First-principles data

1. TaSi$_2$ in contact with CdS(0001): DFT-r2SCAN interfacial energy per unit area (γ$_{int}$) 1.37 J m⁻²
2. NiSi$_2$ in contact with Si(111), with P segregated at the interface: DFT-r2SCAN interfacial energy per unit area (γ$_{int}$) 0.30 J m⁻²
3. Pd5In3 on InGaAs2(001): DFT-r2SCAN interfacial energy per unit area (γ$_{int}$) 0.79 J m⁻²
4. PdCu$_3$ in contact with Ge(110): DFT-r2SCAN interfacial energy per unit area (γ$_{int}$) 0.64 J m⁻²
5. Nb$_3$Se$_4$ in contact with SiGe(110): DFT-r2SCAN interfacial energy per unit area (γ$_{int}$) 1.02 J m⁻²
6. CaAu$_5$ in contact with GaN(0001): DFT-r2SCAN interfacial energy per unit area (γ$_{int}$) 0.80 J m⁻²
7. IrGa in contact with c-BN(001): DFT-r2SCAN interfacial energy per unit area (γ$_{int}$) 3.95 J m⁻²
8. Ru in contact with GaP(001): DFT-r2SCAN interfacial energy per unit area (γ$_{int}$) 1.17 J m⁻²
9. ZrPt3 on Ga2AsSb(001): DFT-r2SCAN interfacial energy per unit area (γ$_{int}$) 0.75 J m⁻²
10. Ca$_2$In in contact with ZnO(000-1): DFT-r2SCAN interfacial energy per unit area (γ$_{int}$) -4.00 J m⁻²
11. Au3In on AlN(0001): DFT-r2SCAN interfacial energy per unit area (γ$_{int}$) 1.70 J m⁻²
12. NbS in contact with 6H-SiC(0001): DFT-r2SCAN interfacial energy per unit area (γ$_{int}$) 1.54 J m⁻²